Calculated properties

Within r2SCAN, rhombohedral Zn16CoY2 in R3m is found to have an occupation n_4d per Y atom of 3.0, an occupied Y 4d band center relative to the Fermi level of -2.05 eV, an occupation n_3d per Co atom of 8.0, an occupied Co 3d band center relative to the Fermi level of -2.01 eV, an occupation n_3d per Zn atom of 10 and an occupied Zn 3d band center relative to the Fermi level of -7.69 eV.
Within r2SCAN+rVV10, LaSn2Se4 in Cmcm is found to have a perceptual lightness L* of 72, a CIELAB a* of -5, a CIELAB b* (+ yellow, − blue) of 0.00 and a colour coordinate C* (CIELAB) of 5.
Within HSE06, monoclinic C12H6O4S2 in P21/c is found to have a computed bandgap energy of 3.04 eV.
SrAu2Zn9 in I41/amd was studied in r2SCAN, where its ωp equals 3.98 eV, its rms Fermi velocity ⟨v_F²⟩^(1/2) equals 5.86 ×10⁵ m/s, its ρλ equals 20.2 ×10⁻¹⁶ Ω m², its ħω_p,min equals 3.21 eV, its Drude plasma energy (maximum over directions) equals 4.32 eV and its ρ0λ along the best axis equals 17.7 ×10⁻¹⁶ Ω m².
rhombohedral In2Pd3Sc2 in R-3m was studied in r2SCAN, where its mean atoms-in-molecules (AIM) charge on Sc equals 1.62 e, its mean atoms-in-molecules (AIM) charge on Pd equals -1.20 e and its mean atoms-in-molecules (AIM) charge on In equals 0.18 e.
Within r2SCAN shifted to the HSE06 gap, monoclinic Ca5Ge2N6 in C2/c is found to have a RI (long-wavelength limit) of 2.22, an optical permittivity ε_opt of 4.92, a refractive index at 589 nm of 2.31, a Δn(λ → ∞) of 0.038, a birefringence at 589 nm of 0.051 and an Abbe number of 17.
hexagonal Au2RhMg3Y3 in P-62m was studied in r2SCAN (remark: metallic, and in good metals electrons carry most of the heat), where its ratio of bulk to shear moduli (K/G) equals 3.92, its longitudinal sound velocity equals 3.87 km s⁻¹, its shear sound velocity equals 1.69 km s⁻¹, its average elastic wave velocity vm equals 1.91 km s⁻¹, its T_Debye equals 202 K and its lower limit of lattice thermal conductivity equals 0.51 W/(m·K).
Within r2SCAN, hexagonal In4Zn3 in P6/mmm is found to have an interband contribution to ε2 at 0.5 eV of 125, an interband contribution to ε2 at 0.75 eV of 144, an interband contribution to ε2 at 1 eV of 83, an interband contribution to ε2 at 1.25 eV of 47, an interband contribution to ε2 at 1.5 eV of 32 and an interband contribution to ε2 at 2 eV of 21.
Within r2SCAN, tetragonal In7Pt2Sr in I4/mmm is found to have a product of resistivity and electron mean free path along the least favourable axis of 20.1 ×10⁻¹⁶ Ω m².
monoclinic InCuKCl6 in C2 was studied in r2SCAN+rVV10, where its magnetic moment equals 0.11 μB per atom.
Within r2SCAN+rVV10, monoclinic Ni2NbTeSe2 in P21/m is found to have a mean atoms-in-molecules (AIM) charge on Ni of 0.01 e, a mean atoms-in-molecules (AIM) charge on Nb of 1.45 e, a mean atoms-in-molecules (AIM) charge on Te of -0.29 e and a mean atoms-in-molecules (AIM) charge on Se of -0.59 e.
Ta2CSe2 in R-3m was studied in r2SCAN+rVV10, where its λ at the reflectance dip equals 480 nm and its dip reflectivity R_dip equals 31 %.
monoclinic WTa2Se6 in C2/m was studied in r2SCAN+rVV10, where its electronic density of states at the Fermi level N(EF) equals 0.28 per eV per atom.
Within r2SCAN, Sc2Rh3Zn in P-3m1 (remark: metallic, and in good metals electrons carry most of the heat) is found to have a ratio of bulk to shear moduli (K/G) of 2.40, a longitudinal sound velocity of 5.46 km s⁻¹, a shear sound velocity of 2.83 km s⁻¹, an average elastic wave velocity vm of 3.17 km s⁻¹, a T_Debye of 380 K and a lower limit of lattice thermal conductivity of 1.0 W/(m·K).
tetragonal Au2RaF12 in P-4m2 was studied in r2SCAN+rVV10, where its Au–F nearest-neighbor distance equals 1.89 Å and its Ra–F nearest-neighbor distance equals 2.86 Å.
Within r2SCAN, tetragonal CuTa4Ge in P4/mcc is found to have an electronic density of states at the Fermi level N(EF) of 0.79 per eV per atom.
Within r2SCAN, tetragonal Pd3RhTi4 in P4/mmm is found to have a magnetic moment of 0.00 μB per atom.
Within r2SCAN, orthorhombic Cu4CaSr2O8 in Cmmm (remark: elastically unstable) is found to have a crystallographic density Dx of 5.27 g cm⁻³.
tetragonal NpBaKS4 in I4mm was studied in r2SCAN+rVV10, where its magnetic moment equals 0.00 μB per atom.
YCo2CmO6 in Pmc21 was studied in r2SCAN+U, where its me* along a equals 0.67 m0, its electron effective mass along the b axis equals 2.0 m0 and its effective electron mass in the c direction equals 2.1 m0.
BaAu2Ga5 in C2/m was studied in r2SCAN, where its optical dielectric constant (real part, 633 nm) equals -8.5 and its optical dielectric constant (imaginary part, 633 nm) equals 29.
tetragonal NiCo3 in P4/mmm was studied in r2SCAN, where its electronic density of states at the Fermi level N(EF) equals 0.73 per eV per atom.
monoclinic C9H8Cl2O in P21/c was studied in r2SCAN+rVV10, where its occupation n_3p per Cl atom equals 5.1 and its VBM-referenced center of mass of the occupied Cl 3p partial DOS equals -2.52 eV.
Within r2SCAN+U, triclinic TaMnZn2O6 in P1 is found to have a ratio of bulk to shear moduli (K/G) of 2.31, a longitudinal sound velocity of 6.28 km s⁻¹, a shear sound velocity of 3.29 km s⁻¹, an average elastic wave velocity vm of 3.68 km s⁻¹, a T_Debye of 497 K and a lower limit of lattice thermal conductivity of 1.5 W/(m·K).
Within r2SCAN+U+rVV10, triclinic Mn4Co2CaO12 in P1 is found to have a magnetic transition temperature (MFA) of 39 K and a paramagnetic Curie–Weiss temperature of 39 K.
Within r2SCAN, K3Cu2RhCl9 in P-3m1 is found to have a volume of 22.7 Å3/atom.
Within r2SCAN, Mg5ZnIn4 in P4/mmm is found to have an enthalpy of formation of -0.12 eV atom⁻¹.
Within r2SCAN, CaAgSi in Imm2 is found to have a volume of 20.5 Å3/atom.
orthorhombic WCs3H7 in Fmm2 was studied in r2SCAN shifted to the HSE06 gap, where its computed onset energy in excess of the band gap Eg equals 0.23 eV, its direct absorption onset at α = 10 μm⁻¹ equals 4.15 eV, its direct-transition absorption coefficient α(589 nm) equals 0.00 per μm and its photovoltaic efficiency limit of a 0.5 μm film from direct optical transitions equals 4.1 %.
Within r2SCAN, orthorhombic PtNa2Se2 in Cmc21 is found to have an electron density-of-states effective mass of 1.9 m0, an effective density of states at the conduction band edge at 300 K of 6.3e+19 cm^-3, a splitting between the lowest and second-lowest conduction bands of 0.29 eV, a hole eff. mass of 1.6 m0, a hole DOS effective mass of 1.8 m0 and a valence band effective density of states Nv at 300 K of 6.3e+19 cm^-3.
orthorhombic UFeKS3 in Cmcm was studied in r2SCAN, where its current spin polarization equals -100 %.
tetragonal TaK2CsO4 in I-42m was studied in r2SCAN, where its Vzz(Cs) equals -4.98 ×10²¹ V/m², its EFG asymmetry parameter η at the Cs site equals 0.00, its absolute value of the nuclear quadrupole coupling constant of cesium equals 0.413 MHz, its highest-frequency Cs NQR line equals 0.089 MHz, its Vzz(K) equals 4.38 ×10²¹ V/m² and its EFG asymmetry parameter η at the K site equals 0.00.